Sc<sub>3</sub>BiS<sub>6</sub> [P2<sub>1</sub>/m], (10-1) facet, outermost layer S, subsurface Sc by DFT-r2SCAN => filled surface-state position with respect to the VB maximum 0.14 eV, scalar surface stress ½ Tr f (positive if tensile) 0.7 N/m